Calculated properties

Task: estimate the r2SCAN result for Sc₂CoAs in Amm2 (-2.4% equibiaxial strain in (010)).
Answer: average volume per atom 16.9 Å³ per atom

Task: estimate the r2SCAN result for GaAlBSb₃ in Cc (P1 chemical order, 71% hetero-pairs).
Answer: m_e* 0.28 mₑ

Task: estimate the PBEsol result for V₃Te₄ in C2/m (shear strain of +3% between the [100] and [010] directions).
Answer: net spin moment 0.29 μB per atom

Task: estimate the PBEsol result for SnHg5Se5Te in P2/m (at 3 GPa).
Answer: average volume per atom 23.1 Å³ per atom

Q: What does r2SCAN give for TiRh6Ga in P4/mmm?
A: The crystallographic density D_x is 10.97 g/cm³, the mean distance to the closest neighbouring atom is 2.692 Å, the lattice parameter along the a axis is 5.403 Å, the unit cell dimension c is 3.812 Å and the ⟨d_NN⟩ (Ti site, 12-fold coordination) is 2.704 Å.

Task: estimate the MACE-MPA-0 (machine-learned potential) result for MnAl₆Sn₂ in P-62m.
Answer: average volume per atom 18.4 Å³ per atom

Task: estimate the OFR2 result for CaIrIn₂ in Cmcm.
Answer: average volume per atom 21.9 Å³ per atom

Task: estimate the PBEsol result for Hf₆Sb₂As in P-62m.
Answer: average volume per atom 20.4 Å³ per atom

Q: What does HSE06 give for In₂Ga₃Al₂As₇ in R3m?
A: The theoretical minimum direct energy gap is 0.975 eV.

Q: What does PBEsol give for NbMo in Pm-3m (uniaxially strained by -3% along [110], zero transverse strain)?
A: The electronic density of states near the Fermi level (within about 0.2 eV) is 0.555 states/eV per atom, the average Fermi velocity is 8.767 10⁵ m/s, the elastic strain energy is 17.89 meV atom⁻¹ and the uniaxial stress (tension positive) is -11.46 GPa.

Task: estimate the WC result for RbMg₂Zn₂As₃ in P-4m2.
Answer: theoretical minimum direct energy gap 0.923 eV

Q: What does HISS give for Hf₃Ti₂S₅Se₅ in Cm (-2% equibiaxial strain in (010))?
A: The theoretical band-gap energy is 0.88 eV.